Simulation summary

Si at the Mo Σ3 (111) symmetric tilt GB with [11̄0] tilt axis (bcc), area per solute atom of 0.69 nm² / DFT-PBEsol (remark: the same calculation in r2SCAN missed its lab check) / energy change on moving the solute from a substitutional site in bulk Mo to the most stable segregation site: -0.81 eV